First-principles data

## Ni3Ru2Al6 (Immm), (101) surface, no spin
DFT-r2SCAN results
workfunction: 4.30 eV

## LaMg2Zn4 (I4/mmm), (101) surface
DFT-r2SCAN results
workfunction: 4.23 eV